First-principles data

We ran r2SCAN on NiPdGe₂ [Pmn2₁, no. 31] and found that its density of states within about 0.2 eV of the Fermi level is 0.267 states/eV per atom.